* ZnGaF₅ (space group Immm, #71), +1.5% [100] uniaxial strain: DFT-HSE06 (remark: doubtful: two programs disagree under PBEsol) strain energy 1.488 meV/atom